Calculated properties

SrHfO₃(010) covered by rhombohedral GeTe(112̄0)
functional: r²SCAN+rVV10 with HSE06 band edges
valence-band edge of the film above that of the substrate: 3.30 eV
conduction-band edge of the film above that of the substrate: -1.74 eV

I-42d AgGaSe2(110) on Pnma GeS(100)
functional: r²SCAN+rVV10 with HSE06 band edges
valence-band edge of the film above that of the substrate: -0.43 eV
conduction-band edge of the film above that of the substrate: -0.73 eV

CdP₂(100) covered by RbIO₃(112̄0)
functional: r²SCAN+rVV10 with HSE06 band edges
valence-band edge of the film above that of the substrate: -2.28 eV
conduction-band edge of the film above that of the substrate: -0.81 eV

F-43m BeTe(110) on P-4m2 Si3Ge(112) [diamond structure (110)], fit 3
functional: HSE06
remark: this method missed its lab check
valence-band edge of the film above that of the substrate: -0.46 eV
conduction-band edge of the film above that of the substrate: 1.08 eV